Calculated properties

At the MACE-MPA-0+D3(BJ) (machine-learned potential) level, a (100) slab of Al2S3 (aluminium sulfide) (C2/m) (film 22.3 angstroms in thickness) shows a surface energy of 0.4 J/m2.

At the GGA-PBEsol level, the neutral point defect v_Sb (next to 1 Al and 3 In) in InAl2AsSb2 (P1) (supercell size: 48 atoms, reference: pure elements) (remark: doubtful) shows a formation energy of 1.6 eV.

According to DD-PBE0, spinel ZnGa2O4 (Fd-3m) has a calculated widest gap near the Fermi level of 5.227 eV and a calculated gap between filled and empty levels of 5.227 eV.

According to vdW-DF2, a (100) slab of copper tin bismuth telluride (CuSnBiTe3) (P21/m) (film 9.0 angstroms in thickness) has a calculated band gap of 0.0 eV.

At the r²SCAN level, a (100) slab of hafnium titanium chromium nitride (Hf2TiCrN4) (I-4m2) (film 10.9 angstroms in thickness) (remark: doubtful) shows a density of states within about 0.2 eV of the Fermi level of 0.284 states/eV per atom, a spin polarisation near the Fermi level of -2.91 % and a largest spin moment on one atom of 3.087 μB.

At the TPSS level, a neutral Ge vacancy (site 3 of 7) in SnGe11 (Pmm2) (24-atom cell, Ge-rich) (remark: doubtful: it includes the strain energy of another functional's geometry) shows a formation energy of 1.3 eV.

At the HSE level, a (10-10) surface slab of niobium vanadium carbide (Nb4V2C3) (~9 Å slab cut parallel to the {11-20} planes of the hexagonal parent structure) shows a work function of 3.3 eV.

According to EAM (force field), Pt8Ag intermetallic (P-31m) has a shear modulus (Hill average) of 63.70 GPa, a Young's modulus (Hill average) of 177.3 GPa, an elastic constant C11 of 367.4 GPa, an elastic constant C12 of 232.7 GPa, an elastic constant C13 of 221.0 GPa and an elastic constant C33 of 376.2 GPa.

According to r2SCAN+SOC, the point defect Pd_Au (next to 3 Au) in barium gold germanide (Ba2Au3Ge) (Pmm2) (doped with 8.33% palladium) has a density of states within about 0.4 eV of the Fermi level of 0.505 states/eV per atom.

According to HSE, a (110) slab of bismuth indium selenide (Bi3InSe6) (Cmc21) (film 8.9 angstroms in thickness) has an ionization energy of 6.0 eV.

According to GGA-PBEsol, the (100) surface of LiFeN (Pmn21) (4.3 Å film) (remark: doubtful) has an ionization energy of 3.5 eV.

According to HSE, a (100) slab of Cd6SSe4Te (C2) (film 6.5 angstroms in thickness) has an electron affinity of 3.8 eV.

According to HSE12, a (110) slab of Nb4VIr5 intermetallic (P4/mmm) (film 8.0 angstroms in thickness) has a work function of 4.6 eV.

At the r2SCAN+SOC level, the point defect In_Zn (4-fold site) in Sr3Pt4Zn4 intermetallic (C2/m) (substituted fraction x = 1/12) shows a density of states within about 0.4 eV of the Fermi level of 0.367 states/eV per atom.

At the r2SCAN+rVV10 level, titanium vanadium manganese sulfide (TiVMn2S8) (P-1) shows a density of states within about 0.4 eV of the Fermi level of 0.269 states/eV per atom, a spin polarisation near the Fermi level of 71.25 %, a largest spin moment on one atom of 3.140 μB and an energy of mixing from TiMnS4 and VMnS4 in the C2/m structure of 4.859 meV/atom.

According to HSE, the neutral point defect Ba_i in barium gold phosphide (Ba2AuP) (R-3m) (supercell size: 28 atoms, reference: pure elements) (remark: doubtful: it includes the strain energy of another functional's geometry) has a formation energy of 1.3 eV.